Computed values

We ran r²SCAN on tetragonal Nb2La3Ge2 (P4/nmm) (remark: the magnetic order is undecided) and found that its magnetic moment is 0.06 μB/atom.
When MgVO2 (I41/amd) is calculated with r²SCAN+U, the magnetic moment is 0.00 μB/atom.
When hexagonal Mn3TiScGe (P6_3mc) is calculated with GGA-PBEsol, the magnetic moment is 0.00 μB/atom.
When Ba4Be3Si20 (Pm-3n) is calculated with r²SCAN, the magnetic moment is 0.00 μB/atom.
When monoclinic PtSnO6C (P2_1) is calculated with r²SCAN+rVV10, the magnetic moment is 0.00 μB/atom.
We ran r²SCAN on Y2Zr2O7 (Amm2) and found that its magnetic moment is 0.00 μB/atom.
We ran r²SCAN+rVV10 on triclinic NiCO3·5H2O (P1) (remark: the magnetic order is undecided) and found that its magnetic moment is 0.10 μB/atom.
We ran r²SCAN+rVV10 on monoclinic FeNdTe3 (C2/m) (remark: 4f moments left out) and found that its magnetic moment is 0.00 μB/atom.
When BiAl2Se5 (P-1) is calculated with r²SCAN+rVV10, the magnetic moment is 0.00 μB/atom.
We ran r²SCAN+rVV10 on Hf3S5 (C2/c) and found that its magnetic moment is 0.00 μB/atom.
We ran r²SCAN on monoclinic CuSi2 (C2/m) and found that its magnetic moment is 0.00 μB/atom.
When orthorhombic B2CO (Amm2) is calculated with r²SCAN, the magnetic moment is 0.00 μB/atom.
We ran vdW-DF3-opt2 on SnSe (P-3m1) and found that its magnetic moment is 0.00 μB/atom.
When hexagonal GaSb3O6 (P6_3/mcm) is calculated with r²SCAN+rVV10, the magnetic moment is 0.00 μB/atom.
We ran DFT-LDA on monoclinic Nb4Ta17Ti2MnS16 (Pm) and found that its magnetic moment is 0.00 μB/atom.
We ran r²SCAN on orthorhombic Sc2CaSi2 (Cmce) (remark: the magnetic order is undecided) and found that its magnetic moment is 0.10 μB/atom.